Computed values

Cu [Fm-3m], Ta-N pair (Ta on Cu's site and interstitial N), 108-site supercell, 1.90 Å apart, sharing 4 host neighbours, N beside 5 Cu; r2SCAN; change in the relaxation volume on pairing 0.8 Å³; largest displacement of a host atom 0.19 Å; Bader charge of Ta 1.40 e; shortest Ta-Cu distance 2.57 Å; displacement of Ta off the lattice site 0.10 Å; Bader charge of N -1.32 e
Al [Fm-3m, #225], interstitial O paired with Si substituting for Al, supercell: 108 sites, separation: 1.88 Å, shared host neighbors: none, Al neighbors of O: 3; r2SCAN; change in the relaxation volume on pairing -0.3 Å³; largest displacement of a host atom 0.14 Å; Bader charge of Si -1.02 e; shortest Si-Al distance 2.70 Å; displacement of Si off the lattice site 0.21 Å; Bader charge of O -1.83 e